Calculated properties

Crystal & Symmetry & System & Theory & Result \\
\hline
diamond cubic Si & Fd-3m & C on Si's site next to Sb on Si's site, charge -1, Cs but nearly C3v symmetry & r2SCAN meta-GGA & mean distance from C to 3 Si neighbours (for the defect's C, 64-site cell, one k-point) 1.892 Å; net spin moment 0 μB \\
Si2N2O & Cmc21 & C on N's site next to C on N's site, charge 0, C1 symmetry & RPBE at r2SCAN's lattice & mean distance from C to 3 Si neighbours (for one of the defect's two C) 1.811 Å; mean distance from C to 3 Si neighbours (for the other of the defect's two C) 1.818 Å \\
β-N4Si3 & - & O atom occupying a N lattice site paired with a C atom occupying a N lattice site, charge 0, Cs symmetry & r2SCAN meta-GGA & mean distance from C to 3 Si neighbours (for the defect's C) 1.738 Å; mean distance from O to 2 Si neighbours (for the defect's O) 1.763 Å; net spin moment 0 μB \\